Simulation summary

Compound & Symmetry & Functional & Heat of formation [eV atom⁻¹] \\
\hline
HfV$_{4}$Mo & Cmmm & PET-OMat-S (machine-learned potential) & 0.05 \\
AlZn$_{2}$SbO$_{6}$ & R3 & GGA-PBEsol & -1.90 \\